First-principles data

We ran harmonic transition-state theory on RPBE//rev-vdW-DF2 on decomposition of adsorbed CH$_2$CCHC to adsorbed CH$_2$C and adsorbed CHC on Ir(111) with 3.9 preadsorbed C atoms per nm² (1.03 nm² cell) (remark: the layer rearranges into a higher form than its reference, and a lower one may exist; the search may have missed a lower arrangement of the layer) and found that its log10 of the forward rate constant in s⁻¹ at 200 °C is -3.1, its log10 of the forward rate constant in s⁻¹ at 300 °C is -0.1, its log10 of the forward rate constant in s⁻¹ at 400 °C is 2.0 and its log10(k$_{rev}$/s⁻¹) at 300 °C, per site at unit coverages is 3.5.
When c-[C(C(CH)(CH$_3$))CHCHC(CH$_3$)(O)CHCH]* + O* → c-[C(C(CH)(CH$_3$))CCHC(CH$_3$)(O)CHCH]* + OH* on Ru(10-11) is calculated with harmonic transition-state theory on optB88-vdW//rev-vdW-DF2 (remark: the same calculation in rev-vdW-DF2 missed its lab check on barriers), the log10 of the forward reaction rate per site in s⁻¹ at unit coverages and 200 °C is -2.9, the log10 of the forward reaction rate per site in s⁻¹ at unit coverages and 300 °C is -0.1 and the log10 of the forward reaction rate per site in s⁻¹ at unit coverages and 400 °C is 1.9.
When cyclo[CH(O)CHCHCHCHCH]* → C$_6$H$_6$* + O* on Rh(100) is calculated with harmonic transition-state theory on r2SCAN+rVV10//rev-vdW-DF2 (remark: the same calculation in rev-vdW-DF2 missed its lab check on barriers), the log10 of the forward rate constant in s⁻¹ at 200 °C is 8.6, the log10 of the forward rate constant in s⁻¹ at 300 °C is 9.4, the log10 of the forward rate constant in s⁻¹ at 400 °C is 10.0 and the log10(k$_{rev}$/s⁻¹) at 300 °C, per site at unit coverages is -2.6.
When the dissociation of adsorbed (CH$_3$)$_3$CNH$_2$ into adsorbed (CH$_3$)$_3$CNH and H on O-precovered Mo(110) (10.7 O atoms per nm²) (1.12 nm² cell) is calculated with harmonic transition-state theory on r2SCAN+rVV10//rev-vdW-DF2 (remark: the same calculation in rev-vdW-DF2 missed its lab check on clean surfaces' barriers; the layer has a lower arrangement that the search missed; the barrier may be too high, as the path starts above the reactants' lowest state; the layer rearranges into a higher form than its reference, and a lower one may exist; may be too fast, as any rise to the separated fragments isn't counted), the log10 of the forward rate constant in s⁻¹ at 200 °C is 0.0, the log10 of the forward rate constant in s⁻¹ at 300 °C is 2.2 and the log10 of the forward rate constant in s⁻¹ at 400 °C is 3.9.
We ran harmonic transition-state theory on optB88-vdW//rev-vdW-DF2 on the Co(CH$_2$CHCH$_2$)(CO)$_3$* → Co(CH$_2$CHCH$_2$)(CO)$_2$* + CO* step on Si-terminated CoSi$_2$(111) already holding 5.4 CH$_3$* per nm² (1.49 nm² cell) (remark: the same calculation in rev-vdW-DF2 missed its lab check on clean surfaces' barriers; the surface itself rearranges; only an estimate, as no saddle converged; may be too fast, as any rise to the separated fragments isn't counted) and found that its log10 of the forward rate constant in s⁻¹ at 200 °C is 1.6, its log10 of the forward rate constant in s⁻¹ at 300 °C is 3.6 and its log10 of the forward rate constant in s⁻¹ at 400 °C is 5.0.
We ran harmonic transition-state theory on optB88-vdW//rev-vdW-DF2 on the reaction H2O* + I* → HI* + OH* on Al-terminated NiAl(100) (remark: the same calculation in rev-vdW-DF2 missed its lab check on barriers; a lower minimum lies just before the saddle; no saddle was found on the path) and found that its log10 of the forward reaction rate per site in s⁻¹ at unit coverages and 200 °C is 5.9, its log10 of the forward reaction rate per site in s⁻¹ at unit coverages and 300 °C is 7.3 and its log10 of the forward reaction rate per site in s⁻¹ at unit coverages and 400 °C is 8.2.